Fm-3m TiC(100) on Fm-3m Mg2Sn(110) was studied in r2SCAN+rVV10 (remark: this method failed a lab check: work of separation), where its work of separation (WoS) equals 1.48 J m⁻². a film of orthorhombic BaB₂Se₆(001) on cubic Si(110), coincidence cell 2 was studied in r2SCAN+rVV10, where its work of separation (WoS) equals 1.11 J m⁻², its shortest interfacial contact distance equals 2.31 Å and its interface dipole (ID) equals -0.876 eV. Within r2SCAN+rVV10, a film of Pb(111) on TiO2-terminated SrTiO₃(001) (cubic perovskite type) (remark: this method failed a lab check: a work of adhesion's change between two substrates) is found to have an interfacial cleavage energy of 0.580 J m⁻², a work of adhesion (capped at twice the metal surface energy) of 0.581 J m⁻² and an angle of contact of 75.7 °. Within r2SCAN+rVV10, a film of β-Ba₂TiO₄(010) on hexagonal ZnO(101̄0) is found to have a work of separation (WoS) of 1.16 J m⁻², a shortest interfacial contact distance of 1.95 Å and an interface dipole (ID) of -1.42 eV. a film of body-centered tetragonal In(110) on tetragonal TaTe₄(100) was studied in r2SCAN+rVV10, where its work of separation (WoS) equals 0.700 J m⁻², its shortest interfacial contact distance equals 2.96 Å and its work function difference (In minus TaTe₄) equals -0.755 eV. Within r2SCAN+rVV10, a film of monoclinic Pd₇Se₂(101̄) on tetragonal Pd₄Se(001), coincidence cell 2 is found to have a work of separation (WoS) of 2.90 J m⁻², a shortest interfacial contact distance of 2.47 Å and a work function difference (Pd₇Se₂ minus Pd₄Se) of 0.166 eV. Within r2SCAN+rVV10, P63/mmc Sc2O2S(0001) on R-3m NaScO2(10-14), fit 2 is found to have a work of separation (WoS) of 1.21 J m⁻², a shortest interfacial contact distance of 2.04 Å and an interface dipole (ID) of 1.69 eV. Within r2SCAN+rVV10, a film of cubic ZnAl₂O₄(110) on cubic ZnSe(110) is found to have a work of separation (WoS) of 1.03 J m⁻², a shortest interfacial contact distance of 1.96 Å and an interface dipole (ID) of -0.266 eV. a film of orthorhombic InS(010) on hexagonal MgTe(101̄0) was studied in r2SCAN+rVV10, where its work of separation (WoS) equals 0.709 J m⁻², its shortest interfacial contact distance equals 2.47 Å and its interface dipole (ID) equals 0.123 eV. Within r2SCAN+rVV10, P63/mmc Ti3Al(10-10) on P63mc BeO(11-20) (remark: this method failed a lab check: work of separation) is found to have a work of separation (WoS) of 1.16 J m⁻². a film of orthorhombic Cr₃C₂(001) on α-W(110) was studied in r2SCAN+rVV10, where its work of separation (WoS) equals 5.88 J m⁻², its shortest interfacial contact distance equals 2.23 Å and its work function difference (Cr₃C₂ minus W) equals -0.228 eV. a film of β′-NbRu(110) on orthorhombic TiGe₂(010) was studied in r2SCAN+rVV10, where its work of separation (WoS) equals 3.56 J m⁻², its shortest interfacial contact distance equals 2.34 Å and its work function difference (NbRu minus TiGe₂) equals -0.178 eV. a film of rhombohedral IrF₃(101̄4) on rhombohedral RhF₃(101̄4), coincidence cell 3 was studied in r2SCAN+rVV10, where its work of separation (WoS) equals 3.31 J m⁻², its shortest interfacial contact distance equals 1.99 Å and its interface dipole (ID) equals 0.191 eV. a film of tetragonal SrHCl(001) on tetragonal GeO₂(100) was studied in r2SCAN+rVV10, where its work of separation (WoS) equals 0.205 J m⁻², its shortest interfacial contact distance equals 3.09 Å and its interface dipole (ID) equals 0.0138 eV. P2/c GdTaO4(010) on P-6m2 InSe(0001) was studied in r2SCAN+rVV10, where its work of separation (WoS) equals 0.320 J m⁻², its shortest interfacial contact distance equals 3.01 Å and its interface dipole (ID) equals 0.311 eV. Within r2SCAN+rVV10, a film of L12 ScRh₃(110) on rhombohedral NaYS₂(101̄4), coincidence cell 2 (remark: this method failed a lab check: work of separation) is found to have a work of separation (WoS) of 2.06 J m⁻². R-3c Ga2O3(01-12) on P3121 GaPO4(10-10), fit 2 was studied in r2SCAN+rVV10, where its work of separation (WoS) equals 1.10 J m⁻², its shortest interfacial contact distance equals 1.82 Å and its interface dipole (ID) equals -0.667 eV. Within r2SCAN+rVV10, Os(0001) on Mo2C(111) (ζ-Fe2N structure) is found to have an interfacial cleavage energy of 4.20 J m⁻², a work of adhesion (capped at twice the metal surface energy) of 4.20 J m⁻², an angle of contact of 81.2 ° and an interfacial distance of 1.76 Å. Within r2SCAN+rVV10, F-43m InSb(110) on Fm-3m BaO(100) is found to have a work of separation (WoS) of 0.497 J m⁻², a shortest interfacial contact distance of 2.14 Å and an interface dipole (ID) of 2.39 eV. a film of monoclinic Sr₂Ru₃O₁₀(100) on fcc Cu(110) was studied in r2SCAN+rVV10, where its work of separation (WoS) equals 1.83 J m⁻², its shortest interfacial contact distance equals 1.85 Å and its work function difference (Sr₂Ru₃O₁₀ minus Cu) equals -0.368 eV. Within r2SCAN+rVV10, a film of NaCl-type LaBi(100) on hexagonal NbB₂(0001), coincidence cell 3 is found to have a work of separation (WoS) of 2.26 J m⁻², a shortest interfacial contact distance of 2.91 Å and a work function difference (LaBi minus NbB₂) of -0.861 eV. Within r2SCAN+rVV10, Fm-3m Ir(111) on Pm-3n V3Si(100), fit 3 is found to have a work of separation (WoS) of 5.89 J m⁻², a shortest interfacial contact distance of 2.42 Å and a work function difference (Ir minus V₃Si) of 1.37 eV. a film of orthorhombic GeSe(001) on perovskite GdScO₃(100) was studied in r2SCAN+rVV10, where its work of separation (WoS) equals 0.552 J m⁻², its shortest interfacial contact distance equals 1.94 Å and its interface dipole (ID) equals 0.891 eV. Within r2SCAN+rVV10, P63/mmc Mg(0001) on Fm-3m LiBr(100) (remark: this method failed a lab check: work of separation) is found to have a work of separation (WoS) of 0.203 J m⁻². a film of tetragonal CrO₂(100) on rock-salt MgO(100) was studied in r2SCAN+rVV10 (remark: this method failed a lab check: work of separation), where its work of separation (WoS) equals 0.924 J m⁻². a film of cubic CsCl(110) on cubic ZnSe(110) was studied in r2SCAN+rVV10, where its work of separation (WoS) equals 0.259 J m⁻², its shortest interfacial contact distance equals 3.74 Å and its interface dipole (ID) equals -0.367 eV. Cu(111) on WC-ended W2C(110) (ζ-Fe2N structure) was studied in r2SCAN+rVV10, where its interfacial cleavage energy equals 3.49 J m⁻², its work of adhesion (capped at twice the metal surface energy) equals 3.49 J m⁻², its angle of contact equals 28.1 ° and its interfacial distance equals 1.45 Å. Within r2SCAN+rVV10, a film of hexagonal ScB₂(101̄1) on trigonal GaAsO₄(011̄2) (remark: this method failed a lab check: work of separation) is found to have a work of separation (WoS) of 2.53 J m⁻². a film of chalcopyrite MgGeAs₂(100) on orthorhombic BaTiO₃(100) was studied in r2SCAN+rVV10, where its work of separation (WoS) equals 1.37 J m⁻², its shortest interfacial contact distance equals 1.81 Å and its interface dipole (ID) equals -0.177 eV. Within r2SCAN+rVV10, a film of orthorhombic Ba₃P₄(010) on hexagonal MoTe₂(0001) is found to have a work of separation (WoS) of 0.426 J m⁻², a shortest interfacial contact distance of 3.47 Å and an interface dipole (ID) of -1.31 eV. a film of rhombohedral Al₂O₃(0001) on trigonal BaMg₂Bi₂(0001) was studied in r2SCAN+rVV10, where its work of separation (WoS) equals 1.94 J m⁻², its shortest interfacial contact distance equals 2.25 Å and its interface dipole (ID) equals -0.599 eV. a film of hexagonal TiSe(101̄0) on orthorhombic IrSi(011) was studied in r2SCAN+rVV10, where its work of separation (WoS) equals 2.05 J m⁻², its shortest interfacial contact distance equals 2.49 Å and its work function difference (TiSe minus IrSi) equals -0.986 eV.